| Crystal | Space group | Case | Theory | Remark | Ionisation energy by G0W0 at the most stable face [eV] | Electron affinity by G0W0 at the most stable face [eV] |
|---|---|---|---|---|---|---|
| monoclinic BaSiO3 | P2_1/c | (100) surface | band alignment in G0W0 (on r²SCAN's bands) | about 1.5 eV less on a face of like energy | 8.31 | 0.58 |
| HoCl2F | C2/c | (100) surface | band alignment in G0W0 (on r²SCAN's bands) | 4f levels left out | 9.99 | 1.94 |